First-principles data

formula, experiment, theory, ΔHf [eV atom⁻¹]
BaWO4-II, "BaWO4 (I41/a): formation enthalpy = -1703 kJ/mol, or -2.942 eV/atom (298 K)", r2SCAN+U, -2.8